## a single Ta adatom at a close-packed step of V(110)
transition-state theory on r²SCAN+rVV10 with PBEsol's prefactor results
remark: this method missed its lab check on barriers; the adatom is metastable, as it's lower once it enters or rearranges the surface; the prefactor is assumed, and may be tenfold off
rate per path of descending the step by exchange (25 °C): 1.4e+08 s⁻¹
rate per path of descending the step by exchange (100 °C): 9.1e+08 s⁻¹
rate per path of descending the step by exchange (250 °C): 7.5e+09 s⁻¹
rate per path of descending the step by exchange (400 °C): 2.4e+10 s⁻¹

## an extra Ni atom in amorphous TiO2, Fermi level at mid-gap
PBEsol on r²SCAN geometries results
remark: not checked against measurements; a learned potential made the glass
most stable charge state: 2 e